Simulation summary

Task: estimate the MVS result for Co₃Rh₂ [I4/mmm].
Answer: net spin moment 1.47 μ_B/atom

In experiments on unstrained Fe3Al (Fm-3m), the saturation moment per atom is 1.3 μB.
Q: What does WC give for triiron aluminide (Fe₃Al) [Fm3̄m] (+2% biaxial strain in the (111) plane)?
A: The net spin moment is 1.52 μ_B/atom.